Calculated properties

Crystal	System	Method	Remark	Quadrupole coupling C_Q of ⁶⁷Zn [MHz]
low-density amorphous InGaZnO4 (5.53 g/cm³)	Zn atom (bonded to 4 O at 1.87 to 2.02 Å), melt-quench model no. 1, without defects	HSE06 on r²SCAN geometries	such values missed their lab check; a learned potential made the glass	-19.8